Within DFT-LDA, Ru6Al4SiGe (C2/m) is found to have an average DOS within approximately ±0.4 eV of the Fermi level of 0.569 states/eV per atom.